Crystal; System; Theory; Remark; Result
the aqueous cleavage of the Si-O bond of Si(OSiH3)2(OH)-OSiH3 (a cluster model of SiO2) by H3PO4; 3 further explicit waters, etchant at 1 mol/L, associative path; r²SCAN-D4/SMD//B3LYP-D4; this method missed its lab check; "reactant-complex free energy at 25 °C, referenced to the free reactants 17.4 kJ/mol; ΔG_IM relative to the sum of the isolated reactants (adduct intermediate, T = 25 °C) 72.6 kJ/mol; Gibbs energy at 25 °C of the second transition state, where the silicon–oxygen bond breaks, referenced to infinitely separated reactants 74.3 kJ/mol; product-complex free energy at 25 °C, referenced to the free reactants 26.4 kJ/mol"
SiGeSn cluster model Si(SiH3)(SnH3)(OH)-H undergoing Si-H oxidation by aqueous HO2⁻; 3 additional explicit water molecules, 1 M etchant, stepwise oxidation; LC-ωPBE-D3(BJ)/SMD//B3LYP-D4; this method missed its lab check; "reactant-complex free energy at 25 °C, referenced to the free reactants -5.7 kJ/mol; ΔG‡(TS1) vs. separated reactants (Si–O formation, 25 °C) 26.5 kJ/mol; ΔG_IM relative to the sum of the isolated reactants (adduct intermediate, T = 25 °C) 10.2 kJ/mol; Gibbs energy of the second transition state relative to the separated reactants (H-O forms, Si-H breaks, O-O breaks and 2 H transfers, 25 °C) 88.2 kJ/mol; product-complex free energy at 25 °C, referenced to the free reactants -448.6 kJ/mol"
Si–O bond cleavage in Si(OH)3-OSi(OH)3 (a cluster model of SiO2) by F⁻ in aqueous solution; 1 further explicit water, etchant at 1 mol/L, associative path; LC-ωPBE-D3(BJ)/SMD//B3LYP-D4; "this method missed its lab check; with so few waters the separated reactants lie too high, so the etchant seems too reactive"; "reactant-complex free energy at 25 °C, referenced to the free reactants -31.2 kJ/mol; ΔG‡(TS1) vs. separated reactants (Si–F formation, 25 °C) -0.3 kJ/mol; ΔG_IM relative to the sum of the isolated reactants (adduct intermediate, T = 25 °C) -17.4 kJ/mol; Gibbs energy at 25 °C of the second transition state, where the silicon–oxygen bond breaks, referenced to infinitely separated reactants 20.9 kJ/mol; product-complex free energy at 25 °C, referenced to the free reactants -1.9 kJ/mol"
cleavage of the Si–N bond of the silicon nitride cluster model Si(NHSiH3)2F-NHSiH3 by HF in aqueous solution; 3 additional explicit H₂O, etchant at 1 mol L⁻¹, associative reaction path; r²SCAN-D4/SMD//B3LYP-D4; this method missed its lab check; "reactant-complex free energy at 25 °C, referenced to the free reactants 25.1 kJ/mol; first transition-state Gibbs energy referenced to infinitely separated reactants (silicon–fluorine bond formation and 2 hydrogen transfers, 25 °C) 41.3 kJ/mol; Gibbs free energy of the first intermediate (adduct) relative to the separated reactants at 25 °C 19.6 kJ/mol; ΔG(IM2) relative to isolated reactants (adduct, T = 25 °C) -9.5 kJ/mol; ΔG(separated reactants → Si-N cleavage TS3) at 25 °C 1.4 kJ/mol; product-complex free energy at 25 °C, referenced to the free reactants -30.3 kJ/mol"
the aqueous cleavage of the Si-O bond of SiF2-O in the ring SiF2O(SiH2O)2 (a cluster model of strained SiO2) by HF; 3 further explicit waters, etchant at 1 mol/L, associative path; ωB97M-V/SMD//B3LYP-D4; this method missed its lab check; "reactant-complex free energy at 25 °C, referenced to the free reactants 20.4 kJ/mol; first transition-state Gibbs energy referenced to infinitely separated reactants (silicon–fluorine bond formation and 2 hydrogen transfers, 25 °C) 40.8 kJ/mol; ΔG_IM relative to the sum of the isolated reactants (adduct intermediate, T = 25 °C) 26.0 kJ/mol; free-energy change from the separated reactants to the second transition state (Si–O bond scission accompanied by hydrogen transfer) at 25 °C 34.7 kJ/mol; product-complex free energy at 25 °C, referenced to the free reactants 10.8 kJ/mol"
splitting of the Ge–H bond in GeH(GeH3)2–H (a cluster mimicking Ge) by molecular water under aqueous conditions; no further explicit waters, etchant at 1 mol/L, direct path with no adduct; ωB97M-V/C-PCM//B3LYP-D4; this method missed its lab check; "reactant-complex free energy at 25 °C, referenced to the free reactants 20.7 kJ/mol; ΔG‡ vs. separated reactants (Ge–O formation, Ge–H cleavage, H transfer, 25 °C) 212.8 kJ/mol; product-complex free energy at 25 °C, referenced to the free reactants 21.5 kJ/mol"
aqueous cleavage of the Si-O bond of Si(OH)3-OAs(OH)2 (a cluster model of arsenic-doped oxide) by HF with H3O⁺; explicit solvation by 3 extra waters, 1 molar etchant in preassociated form, associative channel; ωB97M-V/C-PCM//B3LYP-D4; this method missed its lab check; "reactant-complex free energy at 25 °C, referenced to the free reactants 12.7 kJ/mol; relative Gibbs energy of TS1 (Si-F bond forming and H transfer, 25 °C, separated reactants taken as zero) 52.2 kJ/mol; Gibbs free energy of the first intermediate (adduct) relative to the separated reactants at 25 °C 10.3 kJ/mol; relative Gibbs energy of TS2 (2 H transfers, 25 °C, separated reactants = 0) 50.4 kJ/mol; ΔG(IM2) relative to isolated reactants (adduct, T = 25 °C) 38.3 kJ/mol; relative Gibbs energy of intermediate 3 (adduct, 25 °C, separated reactants = 0) 25.0 kJ/mol"
aqueous cleavage of the Si-O bond of Si(OH)2-O in the ring Si(OH)2O(Si(OH)2O) (a cluster model of strained SiO2) by F⁻; 3 additional explicit H₂O, etchant at 1 mol L⁻¹, associative reaction path; ωB97M-V/SMD//B3LYP-D4; this method missed its lab check; "reactant-complex free energy at 25 °C, referenced to the free reactants 1.2 kJ/mol; ΔG‡(TS1) vs. separated reactants (Si–F formation, 25 °C) 20.2 kJ/mol; ΔG_IM relative to the sum of the isolated reactants (adduct intermediate, T = 25 °C) -40.7 kJ/mol; Gibbs energy at 25 °C of the second transition state, where the silicon–oxygen bond breaks, referenced to infinitely separated reactants -33.8 kJ/mol; product-complex free energy at 25 °C, referenced to the free reactants -70.8 kJ/mol"